Computed values

When Ca8Pd6Sr (0001) in R-3 (slab thickness = 12.0 Å) is calculated with rev-vdW-DF2 (remark: doubtful: it includes the strain energy of another functional's geometry), the E_surf is 0.6 J/m^2.
We ran DFT (LDA) on Sb_Si in zinc metasilicate ilmenite (substituted fraction x = 1/8) and found that its total spin moment per cell is 0.925 μ_B and its largest local spin magnetic moment μ_spin is 0.224 μ_B.